Task: estimate the PW91 result for Fe₁₃Co₃ (P4/mmm, no. 123).
Answer: net magnetic moment μ 2.29 μB per atom

Q: What does DFT (PBEsol) give for ordered In₀.₇₅Al₀.₂₅N (Cm, no. 8) (ε_biax = +1.5% in the (001) plane)?
A: The m_h* (harmonic average over directions) is 0.198 m_0, the strain energy is 4.465 meV/atom and the half-trace of the in-plane stress tensor (compression negative) is 3.379 GPa.

Q: What does DFT (PBE) give for Co₂PdNi₄ (R3̄m, no. 166) (remark: doubtful)?
A: The net magnetic moment μ is 0.90 μB per atom.

Task: estimate the DFT (r2SCAN) result for K4Cd2CS2 (P4/mmm) (at 1 GPa).
Answer: density of states N(E) averaged over approximately E_F ± 0.2 eV 0.451 states/eV per atom

Q: What does DFT (r2SCAN) give for TaMoRu₃Co₃ (P4mm, no. 99)?
A: The E_f is 0.00 eV/atom.

Q: What does DFT (r2SCAN) give for Zr₂CSn MAX phase (ε_biax = -1.5% in the (0001) plane)?
A: The unit-cell parameter a is 3.329 Å, the c-axis lattice parameter is 14.81 Å, the mass density is 7.320 g/cm³, the nearest-neighbor distance averaged over all atoms is 2.502 Å, the shortest Zr nearest-neighbour distance is 2.302 Å and the longest Zr bond length in the first coordination shell is 2.302 Å.
Experimentally, unstrained Zr2CSn (211 MAX phase, P63/mmc) has a = 3.358, c = 14.57 Å. Experimentally, unstrained Zr2CSn (P63/mmc) has a density of 7.2 g/cm³ (theoretical density from lattice parameters).

Task: estimate the hybrid DFT (HSE06) result for Na4FeO3 (Cc).
Answer: maximum local spin moment 3.574 μ_B

Q: What does DFT (r2SCAN) give for In₂Ga₂SeTe₃ (Pmm2, no. 25) (+4.5% [001]/[100] shear strain)?
A: The nearest-neighbor distance averaged over all atoms is 2.835 Å, the shortest Ga nearest-neighbour distance is 2.747 Å and the longest Ga bond length in the first coordination shell is 3.157 Å.

Q: What does DFT (PBE) give for face-centered cubic W (remark: doubtful: the cell is unstable against strain in DFT)?
A: The C11 is 71.63 GPa, the C12 is 388.7 GPa and the C44 is -136.8 GPa.

Q: What does GLLB-SC give for rhombohedral Al4C3 (R-3m) (-0.8% biaxial strain in the (0001) plane)?
A: The effective mass of electrons is 0.38 m_0.

Task: estimate the DFT (PBE) result for Sr2ZrTiO6 (P4/mmm) (at 6 GPa) (remark: doubtful).
Answer: m_h* (harmonic average over directions) 1.288 m_0

Task: estimate the DFT (r2SCAN) result for ordered Sn₀.₄₃₇₅Ge₀.₁₈₇₅Si₀.₃₇₅ (Pm, no. 6).
Answer: density of states N(E) averaged over approximately E_F ± 0.4 eV 0.129 states/eV per atom

Task: estimate the vdW-DF2 result for WMoO6 (Pmma) (Pmma order with 33% unlike pairs) (remark: doubtful).
Answer: density of states N(E) averaged over approximately E_F ± 0.4 eV 0.061 states/eV per atom

Task: estimate the PET-OMAD-S (machine-learned potential) result for ordered Sn₀.₂₅Si₀.₇₅ (P3m1, no. 156) (remark: without LO-TO splitting).
Answer: highest Γ-point phonon frequency 443 cm⁻¹

Q: What does DFT (PBE) give for MoNbS₃Se (P6̄m2, no. 187) (remark: doubtful: it includes the strain energy of another functional's geometry)?
A: The E_f is -0.88 eV/atom.

Task: estimate the DFT (PBE) result for InGaAl₂P₄ (Cm, no. 8).
Answer: computed band-gap energy 1.53 eV

Q: What does HSE06@PBE give for In2GaAlP4 (P-4m2) (+0.5% biaxial strain in the (001) plane)?
A: The computed E_g^dir is 2.030 eV.

Task: estimate the SevenNet-l3i5 (machine-learned potential) result for ZrN (Fm-3m) (on the lattice of TiN).
Answer: VRH shear modulus G 221.3 GPa, E_VRH 601.9 GPa, C11 1495 GPa, C12 326.4 GPa, C44 99.68 GPa and ν (Hill average) 0.360
In experiments on unstrained ZrN (cubic rocksalt, Fm-3m), the shear modulus is 157 GPa. In experiments on unstrained ZrN (fcc, Fm-3m), the Young's modulus is 510 GPa.

Q: What does HSE06@PBE give for GeC₃O₈ (C2, no. 5)?
A: The computed band-gap energy is 6.50 eV.

Q: What does DFT (PBE) give for a two-dimensional (2D) nanosheet of Ta₂MoS₅Se?
A: The nearest-neighbor distance averaged over all atoms is 2.458 Å, the out-of-plane distance between the outermost atoms is 3.338 Å, the unit-cell parameter a is 3.313 Å, the lattice parameter b is 17.20 Å and the average distance from the Ta site to its 6 nearest neighbors is 2.490 Å.

Task: estimate the DFT (r2SCAN) result for wurtzite InSb (P63mc) (+1% biaxial strain in the (0001) plane).
Answer: strain energy 2.061 meV/atom and half-trace of the in-plane stress tensor (compression negative) 0.915 GPa

Task: estimate the GFN1-xTB (tight binding) result for HfSi₇C₈ (P3m1, no. 156) (remark: doubtful).
Answer: effective mass of electrons 5.21 m_0

Q: What does PW91 give for GeTaCSn (Pmm2, no. 25)?
A: The computed band-gap energy is 0.00 eV.

Task: estimate the GFN1-xTB (tight binding) result for SnSiGe (Cm, no. 8) (ε_biax = +0.8% in the (100) plane).
Answer: strain energy 1.289 meV/atom and half-trace of the in-plane stress tensor (compression negative) 0.980 GPa